Crystal; Method; Remark; Transition-state energy for passing through the sheet, relative to an adatom on the pristine sheet [eV]
one Re atom on free-standing monolayer 1H-MoS2 with a vacancy of one Mo and all its six S neighbours; HSE06+rVV10 on r2SCAN+rVV10 geometries; "the same calculation in r2SCAN+rVV10 missed its lab check; includes a lasting relaxation of the sheet; the empty opening is metastable"; -5.48